| compound | symmetry | theory | result |
|---|---|---|---|
| AgCuAl$_{6}$ | Cmmm | DFT (PBEsol) | K$_{0}$ 97 GPa |
| Ba3MgCd2O6 | C2 | hybrid DFT (HSE06) | E$_{f}$ -2.1 eV/atom |